We ran LDA on the Sc-Nb-Ru compound ScNb2Ru3 (space group P4/mmm) (remark: doubtful: it includes the strain energy of another functional's geometry) and found that its energy of formation is -0.39 eV/atom. We ran r²SCAN on the Nb-Zr compound NbZr2 (space group P6/mmm) and found that its lowest optical phonon at the zone centre (negative if imaginary) is 46.97 cm⁻¹. When Si3C (space group Pmn21) (-0.5% biaxial strain in the (100) plane) is calculated with GFN1-xTB (tight binding), the density of states within about 0.2 eV of the Fermi level is 0.044 states/eV per atom, the energy relative to the unstrained cell is 0.611 meV/atom and the mean in-plane stress, positive in tension is -1.337 GPa. When the titanium telluride Ti3Te (space group P6_3/mmc) is calculated with OFR2, the density of states within about 0.2 eV of the Fermi level is 1.258 states/eV per atom and the energy relative to the Pm-3n structure is 77.35 meV/atom. When the scandium nickel arsenide Sc2NiAs (space group Amm2) (-3% biaxial strain in the (001) plane) is calculated with r²SCAN, the lattice constant a is 3.720 Å, the lattice constant b is 3.594 Å, the lattice constant c is 10.16 Å, the density is 5.465 g/cm³, the mean distance to the nearest neighbour is 2.569 Å and the shortest distance from Sc to its first shell of neighbours is 2.647 Å. When the Fe-Pt-Hg compound FePt2Hg (space group P4/mmm) (on the lattice of FePt2Zn) is calculated with r²SCAN+rVV10, the net moment is 0.94 μB/atom. When MgHfN2 (space group R-3m) (at 5 GPa) is calculated with SCAN0, the volume is 10.7 Å³/atom. When Sb4Te4SeS (space group P2/m) is calculated with LDA (remark: without LO-TO splitting), the top optical phonon is 183 cm-1. When the barium cobalt germanide BaCo2Ge2 (space group I4/mmm) is calculated with BLYP, the lowest optical phonon at the zone centre (negative if imaginary) is 91.37 cm⁻¹. When the Y-Hg-Ga compound Y3Hg2Ga (space group P4/mmm) (on the lattice of Y3Au2Ga) is calculated with r²SCAN, the density of states within about 0.2 eV of the Fermi level is 0.725 states/eV per atom. We ran PBEsol on the magnesium selenide MgSe (space group R3m) (-0.8% uniaxial strain along [1-100]) and found that its energy relative to the unstrained cell is 0.224 meV/atom and its uniaxial stress, positive in tension is -0.329 GPa. When Ga2Al3P3As2 (space group R3m) (-1% biaxial strain in the (0001) plane) is calculated with HSEsol, the calculated band gap is 1.71 eV. When the Y-Ti-Fe compound YTi2Fe3 (space group P4/mmm) is calculated with PBEsol, the bulk modulus is 159 GPa. When the lithium copper titanium sulfide LiCu3TiS4 (space group P-43m) is calculated with HLE17, the calculated smallest direct gap is 2.028 eV. We ran r²SCAN on the Cd-Pd-Au compound CdPdAu6 (space group I4/mmm) (at 4 GPa) and found that its lattice constant a is 4.048 Å, its lattice constant c is 16.56 Å, its density is 17.15 g/cm³, its mean distance to the nearest neighbour is 2.862 Å, its shortest distance from Cd to its first shell of neighbours is 2.862 Å and its longest distance from Cd to its first shell of neighbours is 2.875 Å. When Ga5P2As2Sb (space group R3m) is calculated with PET-OMAD-S (machine-learned potential), the lowest optical phonon at the zone centre (negative if imaginary) is 37.48 cm⁻¹. When the gold chromium oxide Au2CrO2 (space group P-3m1) (+0.5% biaxial strain in the (0001) plane) is calculated with HISS, the calculated band gap is 0.00 eV. We ran r²SCAN on the niobium rhodium germanide NbRhGe (space group F-43m) (+0.5% uniaxial strain along [110]) and found that its volume is 17.5 Å³/atom. We ran MACE-MPA-0 (machine-learned potential) on Ti2W2C3 (space group C2/m) (remark: without LO-TO splitting) and found that its top optical phonon is 681 cm-1. We ran PBEsol+DMFT on the Ti-Ru compound TiRu (space group Cmmm) and found that its largest lasting moment of a d shell in the paramagnet is 0.064 μB, its largest instantaneous moment of a d shell is 1.596 μB and its mass enhancement of the quasiparticles is 1.156. We ran r²SCAN on NaAgCdSiTe4 (space group I-4) (remark: doubtful) and found that its hole mass (harmonic mean over directions) is 0.523 m_e. We ran r²SCAN on the Hf-Fe-Ir-Al compound HfFeIrAl (space group F-43m) and found that its hole mass (harmonic mean over directions) is 0.263 m_e. When the Ba-Cu-Bi compound BaCuBi (space group P-6m2) is calculated with LDA, the elastic constant C13 is 22.71 GPa, the elastic constant C33 is 75.54 GPa, the elastic constant C44 is 25.98 GPa, the Poisson's ratio (Hill average) is 0.261, the longitudinal speed of sound in a polycrystal is 3.320 km/s and the transverse speed of sound in a polycrystal is 1.889 km/s. We ran HSE06 on the Hf-Zr-Cu compound HfZr2Cu (space group P4/mmm) and found that its density of states within about 0.2 eV of the Fermi level is 0.577 states/eV per atom, its mean Fermi velocity is 3.186 10⁵ m/s, its shear modulus (Hill average) is 54.99 GPa, its Young's modulus (Hill average) is 140.6 GPa, its elastic constant C11 is 185.3 GPa and its elastic constant C12 is 55.34 GPa.